We ran rev-vdW-DF2 on Ni(CO)4 adsorbed on Al/Ni-terminated NiAl(110) precovered with 2.1 CH3CH(CH2)CH3 per nm² (0.94 nm² cell) (remark: an adsorbed state may be short-lived) and found that its shortest bond from adsorbate Ni to surface Ni is 2.52 Å, its shortest bond from adsorbate Ni to surface Al is 2.67 Å, its shortest bond from adsorbate C to surface Ni is 1.79 Å, its longest Ni-C bond length within the adsorbate is 2.12 Å and its longest C-O bond length within the adsorbate is 1.18 Å.